DFT results

In adatom on free-standing 1L 1H-MoS2 with one top-face S atom exchanged for O (at the saddle point for penetration through the sheet) was studied in r²SCAN+rVV10, where its shortest In-Mo distance equals 2.44 Å and its deformation energy, E_def, of the 2D sheet equals 7.64 eV.